1. slab model of the monoclinic ZrO2 (110) surface (P21/c, free-standing, 10 cation layers), bare surfaces: r2SCAN+rVV10 (remark: not checked against measurements) spacing between cation layers 1 and 2 (counted from the surface, mean of both faces) 1.272 Å, spacing between cation layers 2 and 3 (counted from the surface, mean of both faces) 2.273 Å, spacing between cation layers 3 and 4 (counted from the surface, mean of both faces) 1.449 Å, spacing between cation layers 4 and 5 (counted from the surface, mean of both faces) 2.162 Å, spacing between cation layers 5 and 6 (counted from the surface, mean of both faces) 1.489 Å
2. isolated neutral Co–Cs diatomic system, lowest state found, impact parameter b = 0, vs. E_cm: scalar-relativistic CCSD(T) (remark: not checked against measurements) distance of closest approach (at 10 eV) 1.593 Å, distance of closest approach (at 30 eV) 1.353 Å, distance of closest approach (at 100 eV) 1.090 Å, distance of closest approach (at 300 eV) 0.866 Å, distance of closest approach (at 1000 eV) 0.629 Å, distance of closest approach (at 3000 eV) 0.452 Å
3. GaN (wurtzite), La content 33.3% of cation sites, (0001) growth plane, -3% biaxial strain, disorder represented by a single quasi-random Ga32La16N48 supercell: r²SCAN (remark: not checked against measurements; functionals disagree widely) electromechanical coupling kt² 0.4 %
4. wurtzite-structure GaN containing 33.3 at.% zinc and 16.7 at.% tantalum relative to total cations, zero stress, one Ga24Zn16Ta8N48 special quasirandom structure (SQS): r²SCAN (remark: not checked against measurements) static permittivity perpendicular to c (at fixed strain) 11.56, static permittivity along c (at fixed strain) 14.23
5. clean W(110) surface, reaction [C4H10O3P]H* + HfCl4 → [C4H10O3P]HfCl3* + HCl at a full inhibitor layer of butylphosphonic acid (bound by BuPO3H2 → PC4H10O3* + ½ H2; 5.4 per nm²), simulation cell cross-section 1.48 nm²: rev-vdW-DF2//r2SCAN+rVV10 (remark: not checked against measurements; from a constrained structure, not a true saddle) transition-state energy (relative to the separated reactants) 2.90 eV, activation barrier (from the adsorbed state) 3.31 eV
6. pristine NiSi(010) in the Pnma setting with b as the smallest lattice parameter, O atom (bonded to C and Si, and to Si of the surface) of intact adsorbed SiMe3(OMe), surface coverage 0.89 nm⁻²: r2SCAN on r2SCAN+rVV10 geometries (remark: the thin slab distorts; the surface is metastable, as it has a lower form) Bader charge of O (ground state) -1.46 e, Bader charge of O (with the core hole, counting its charge) -0.89 e, adsorbate's gain of Bader electrons with the core hole (which overstates the charge transfer) 0.34
7. α-cristobalite SiO2(101) with 4.9 single silanols per nm², reaction O-Mo(NtBu)2(NMe2)* + H2O → O-Mo(NtBu)2(OH)* + HNMe2 (co-reactant's ligand exchange; following O-H* + Mo(NtBu)2(NMe2)2 → O-Mo(NtBu)2(NMe2)* + HNMe2; the grafted Mo is bonded to one O of the surface), 1.63 nm² cell: r2SCAN+rVV10 zero-point correction to the activation barrier (from the adsorbed state) -0.05 eV, zero-point correction to the transition-state energy (relative to the separated reactants) 0.05 eV, zero-point correction to the adsorption energy before reaction 0.10 eV, zero-point correction to the reaction energy (from the separated reactants to the separated products) 0.09 eV
8. free-standing (110) slab of tetragonal (P42/nmc) Hf0.5Zr0.5O2 with 6 cation layers, Miller indices referred to a 3.6 × 3.6 × 5.2 Å cell, alternating Hf and Zr planes, under -1.5% biaxial strain, clean surfaces: r2SCAN on r2SCAN+rVV10 geometries (remark: not checked against measurements) energy of the equally strained crystal that it was cut from relative to the bulk monoclinic (P21/c) phase without strain 144.7 meV per cation